DFT results

PBE+D3(BJ) gives zinc replacing gallium (site 2 of 3) in ordered In0.25Ga0.75Se (P3m1) (site fraction 1/12) a substitution energy of 0.6 eV.
DFT-LDA predicts that oxygen replacing hydrogen in tetragonal zirconium dihydride (site fraction 1/32) (remark: doubtful: it includes the strain energy of another functional's geometry) has a substitution energy of -4.0 eV.
PET-OMat-S (machine-learned potential) predicts that iodine replacing selenium in ordered SnS1.5Se0.5 (P3m1) (site fraction 1/4) (remark: doubtful: it includes the strain energy of another functional's geometry) has a substitution energy of 0.1 eV.
SevenNet-0 (machine-learned potential) predicts that S substituting for C in tetragonal LaC2 (I4/mmm) (1 in 16) has a substitution energy of -1.1 eV.
DFT (PBEsol) predicts that Sn substituting for Sc (site 1 of 3) in Sc5GaN6 (C2/m) (1 in 10) has a substitution energy of 5.1 eV.
DFT (PBE) gives nickel replacing cobalt in Co1 Ga5 Y1 (P4/mmm) (site fraction 1/4) a substitution energy of -0.1 eV.
PET-OMAD-S+D3(BJ) (machine-learned potential) predicts that sulfur replacing selenium in Mo1 Se1 Te1 (P-3m1) (site fraction 1/8) has a substitution energy of -0.5 eV.
PBE+D3 gives sulfur replacing phosphorus in Cl1 K4 P1 (R-3m) (site fraction 1/4) (remark: doubtful: it includes the strain energy of another functional's geometry) a substitution energy of -2.3 eV.
PBE+D3(BJ) predicts that carbon replacing nitrogen (site 2 of 2) in β-silicon nitride (site fraction 1/24) (remark: doubtful: it includes the strain energy of another functional's geometry) has a substitution energy of 3.5 eV.
DFT (PBE) predicts that Sr substituting for La in LaYScAlO6 (R3) (1 in 4) has a substitution energy of 3.6 eV.
PET-MAD-S 1.6 (machine-learned potential) predicts that Zr substituting for Y in YSc2In2N5 (R3m) (1 in 4) has a substitution energy of -0.5 eV.
DFT (PBEsol) gives gallium replacing aluminum in wurtzite aluminum nitride (P63mc) (1-in-36 doping, with +2.4% equibiaxial strain parallel to (0001)) a substitution energy of 1.8 eV.
DFT (PBE) gives antimony replacing tellurium in ordered CdSe0.5Te0.5 (R3m) (biaxial ε_∥ = -1.2% in (0001) ({111} in cubic indices), 1/7 substitution) a substitution energy of 1.5 eV.
DFT (PBE) gives copper replacing nickel (site 3 of 3) in Ni3 Pd1 Si4 (Pm) (site fraction 1/12) (remark: doubtful: it includes the strain energy of another functional's geometry) a substitution energy of 1.2 eV.
PET-OMAD-S (machine-learned potential) predicts that antimony replacing silicon (next to 4 Si) in ordered Sn0.25Si0.75 (P-6m2) (site fraction 1/24) has a substitution energy of 0.6 eV.
revTPSS predicts that tantalum replacing titanium in O6 Pb1 Sr2 Ti1 (P4mm) (site fraction 1/4) (remark: doubtful: it includes the strain energy of another functional's geometry) has a substitution energy of -0.2 eV.